DFT results

r²SCAN+D3(BJ)-ATM predicts that KB₂NbO₆ (R3̄) has a mean atomic volume of 12.3 Å³ per atom.

HSE06 gives calcium acetylide-II (C2/c) a calculated minimum direct band gap of 4.003 eV.

r²SCAN predicts that ordered Cs₀.₇₅Rb₁.₂₅Te (Pm) (remark: without LO-TO splitting) has a maximum zone-center phonon frequency (no LO-TO splitting) of 95 1/cm.

PBEsol predicts that MgTiZrPd (Cmm2) (remark: doubtful: it relaxed to a cell whose proportions differ from the given one's by over 8%) has a mean atomic volume of 18.3 Å³ per atom.

SCAN+rVV10 gives TaPdRhAl (I4/mmm) a formation energy of -0.84 eV/atom.

optB88-vdW predicts that Y₃CuAl₃Sn₂ (P6̄2m) has a mean density of states in a window of roughly ±0.2 eV centred on EF of 0.478 states/eV per atom.

PBEsol predicts that Na₂YSbTe₄ (P2/m) (remark: doubtful) has a static dielectric constant κ of 28.1.

PBEsol predicts that Ni3Al2Si (P4/mmm) has a frequency of the lowest Γ-point optical mode (negative values denote imaginary frequencies) of 124.9 1/cm.

r²SCAN gives Ga4As2PSb (I-4) a mean atomic volume of 23.5 Å³ per atom.

HSE06 predicts that BeZnCdS2Se (P21) has a calculated band gap Eg of 3.14 eV.

SevenNet-0 (machine-learned potential) predicts that Lu3GaSiGe3O14 (C2/m) has a Hill-averaged shear modulus GH of 95.71 GPa, an isotropic Young's modulus in the Voigt–Reuss–Hill (VRH) scheme of 249.6 GPa, a highest zone-center phonon frequency of the computed cell of 804.6 1/cm, a Poisson's ratio (Hill) of 0.304, a longitudinal sound speed in the polycrystalline material of 6.652 km/s and a speed of sound (shear waves, polycrystal) of 3.531 km/s.

WC gives NaCd₂GaO₄ (I4̄2m) (remark: doubtful: it relaxed to a cell whose proportions differ from the given one's by over 8%) a compression modulus of 69 GPa.

r²SCAN predicts that RbLi₂BiCl₆ (R3̄) has a static dielectric constant κ of 9.4.

r²SCAN+rVV10 predicts that ordered ZrTaSi₀.₇₅Ge₀.₂₅ (I4mm) has a mean density of states in a window of roughly ±0.4 eV centred on EF of 0.429 states/eV per atom.

As measured, unstrained CoFe (ordered CsCl type, Pm-3m) has a saturation moment per atom of 2.5 μB (298 K, atomically ordered, approximate value). HISS predicts that B2 CoFe (Pm3̄m) (+1.2% equibiaxial strain in (110)) has a total magnetic moment per atom of 2.50 μ_B/atom.

PBEsol predicts that K₂GeH₆ (Fm3̄m) has a compression modulus of 20 GPa.